First-principles data

With r2SCAN+SOC, we obtain for a neutral Sr interstitial in SrAu2ZnGa in I-4m2 (25-atom cell, from the pure elements) (remark: doubtful: it includes the strain energy of another functional's geometry) a formation enthalpy of 1.89 eV.